Calculated properties

[HSE] orthorhombic Ta4C3Si (Pmm2): volume = 12.9 Å³/atom
[PBE0] monoclinic Sr4GeSI2 (P2/m): volume = 35.8 Å³/atom